Simulation summary

Li$_2$TaNbO$_6$ (R3), neutral tantalum antisite on the niobium site (TaNb), supercell size: 40 atoms, reference: pure elements
functional: SevenNet-0 (machine-learned potential)
energy of formation: -1.19 eV

MgZn2O3 (Cm), neutral Mg vacancy (site 1 of 2), 36-atom cell, from the pure elements
functional: MACE-MPA-0+D3(BJ) (machine-learned potential)
energy of formation: 6.95 eV

HfSiC$_2$ (Cmc2$_1$), neutral oxygen in an interstitial position (O$_{i}$), (10$\bar{1}$0) biaxial strain ε = +1.5% (indexed on the ordered crystal's axes), 32 atoms per cell, elemental reference states
functional: SevenNet-l3i5+D3(BJ) (machine-learned potential)
energy of formation: -2.37 eV

CoSbS (P2$_1$3), neutral antimony vacancy (VSb), supercell size: 24 atoms, reference: pure elements
functional: MACE-MPA-0 (machine-learned potential)
energy of formation: 2.36 eV

NbRu2Al (Fm-3m), neutral Nb-on-Ru antisite, 32-atom cell, from the pure elements
functional: r2SCAN
energy of formation: 2.61 eV

CoNiSi$_4$ (P4/mmm), neutral silicon vacancy (VSi), supercell size: 24 atoms, reference: pure elements
functional: r2SCAN
energy of formation: 2.30 eV

Cs$_2$HgO$_2$ (I4/mmm), neutral oxygen vacancy (VO), biaxially strained by -2% in the (001) plane, supercell of 25 atoms, pure-element chemical potentials
functional: PBE
energy of formation: 2.05 eV

Hf$_2$ZrSn$_3$N$_8$ (P1), neutral nitrogen vacancy (VN) (site 5 of 8), supercell size: 28 atoms, reference: pure elements
functional: PBEsol
energy of formation: 1.33 eV

α-GeTe (R3m), neutral interstitial germanium (Ge$_{i}$), in-plane strain: -1.6% biaxial, plane: (0001), cell size: 32 atoms, μ_Te at the Te-rich limit
functional: PW91
remark: doubtful: it includes the strain energy of another functional's geometry
energy of formation: 3.33 eV

TaWMo$_4$P$_6$ (Pmm2), neutral phosphorus vacancy (VP) (site 2 of 4), supercell size: 24 atoms, reference: pure elements
functional: vdW-DF-cx
remark: doubtful: it includes the strain energy of another functional's geometry
energy of formation: 3.26 eV

HfZrGe$_2$O$_8$ (P422), neutral zirconium antisite on the germanium site (ZrGe), supercell size: 24 atoms, reference: pure elements
functional: PBEsol
energy of formation: -4.73 eV

NaTl-type LiGa, neutral lithium vacancy (VLi), 32-atom supercell, Li-rich conditions
functional: LDA
remark: doubtful: it includes the strain energy of another functional's geometry
energy of formation: 0.03 eV

Al4HfZrC5 (R3m), neutral Al vacancy (site 1 of 4), 33-atom cell, from the pure elements
functional: TPSS
remark: doubtful: it includes the strain energy of another functional's geometry
energy of formation: 5.77 eV

Ti$_3$IrSi$_4$ (Pm), neutral silicon antisite on the iridium site (SiIr), supercell size: 32 atoms, reference: pure elements
functional: r2SCAN
energy of formation: 2.74 eV

V$_2$MoRu (Fm$\bar{3}$m), neutral molybdenum antisite on the ruthenium site (Mo$_{Ru}$), supercell size: 32 atoms, reference: pure elements
functional: r2SCAN
energy of formation: 0.54 eV

WMo (Cmmm), neutral W vacancy, 32-atom cell, Mo-rich
functional: PBE
energy of formation: 3.12 eV

A-type La$_2$O$_3$, neutral oxygen vacancy (VO) (6-fold site), 30-atom supercell, O-rich conditions
functional: PBEsol
energy of formation: 6.43 eV

ScYN2 (P4/mmm), neutral N vacancy (next to 2 Sc and 4 Y), 32-atom cell, from the pure elements
functional: LDA
remark: doubtful: it includes the strain energy of another functional's geometry
energy of formation: 4.25 eV

InGa4Sb5 (Cm), neutral H interstitial, 30-atom cell, from the pure elements
functional: PBE+D3(BJ)
remark: doubtful: it includes the strain energy of another functional's geometry
energy of formation: 1.36 eV

Pd$_3$Pb$_2$S$_2$ (R$\bar{3}$m), neutral palladium vacancy (VPd), supercell size: 28 atoms, reference: pure elements
functional: PBE
remark: doubtful: it includes the strain energy of another functional's geometry
energy of formation: 0.20 eV

In$_4$Ga$_2$P$_3$As$_3$ (Cm), neutral gallium antisite on the indium site (GaIn) (site 4 of 4), supercell size: 36 atoms, reference: pure elements
functional: r2SCAN+D4
remark: doubtful: it includes the strain energy of another functional's geometry
energy of formation: -0.20 eV

CaMg14Nb (P-6m2), neutral Mg vacancy (next to 2 Ca and 10 Mg), 48-atom cell, from the pure elements
functional: PBEsol
energy of formation: 0.71 eV

SrCu$_2$Sb$_2$ (P4/nmm), neutral interstitial strontium (Sr$_{i}$), supercell size: 30 atoms, reference: pure elements
functional: PET-MAD-S 1.6 (machine-learned potential)
energy of formation: 2.32 eV

CdZn2O3 (P63mc), neutral O vacancy (next to 3 Cd and 1 Zn), 48-atom cell, from the pure elements
functional: PBE+rVV10L
remark: doubtful: it includes the strain energy of another functional's geometry
energy of formation: 1.75 eV

Cd$_2$MgZnS$_3$Te (Pm), neutral cadmium antisite on the zinc site (CdZn), supercell size: 32 atoms, reference: pure elements
functional: PET-OMat-S (machine-learned potential)
energy of formation: 0.36 eV

Hg$_4$S$_2$TeSe (P$\bar{4}$m2), neutral interstitial mercury (Hg$_{i}$), supercell size: 32 atoms, reference: pure elements
functional: PET-MAD-S 1.6 (machine-learned potential)
energy of formation: 1.31 eV

InGaPAs (R3m), neutral phosphorus vacancy (VP), supercell size: 28 atoms, reference: pure elements
functional: PBE+D3(BJ)
remark: doubtful: it includes the strain energy of another functional's geometry
energy of formation: 2.57 eV

Pd$_5$CdSe (P4/mmm), neutral palladium vacancy (VPd) (12-fold site), supercell size: 28 atoms, reference: pure elements
functional: r2SCAN
remark: doubtful: it includes the strain energy of another functional's geometry
energy of formation: 1.49 eV

YB6 (Pm-3m), neutral Y interstitial, 28-atom cell, Y-rich
functional: PBEsol
remark: doubtful: it includes the strain energy of another functional's geometry
energy of formation: 3.66 eV

Si$_4$C$_3$Ge (Amm2), neutral copper in an interstitial position (Cu$_{i}$), supercell size: 32 atoms, reference: pure elements
functional: r2SCAN
energy of formation: 2.85 eV

NbZrO$_4$ (P$\bar{4}$m2), neutral oxygen vacancy (VO) (4-fold site), biaxially strained by -2.4% in the (001) plane, supercell of 24 atoms, pure-element chemical potentials
functional: LDA
remark: doubtful: it includes the strain energy of another functional's geometry
energy of formation: 4.73 eV

L12 Ni$_3$Fe, neutral iron vacancy (VFe), 32-atom supercell, Fe-rich conditions
functional: LDA
energy of formation: 1.66 eV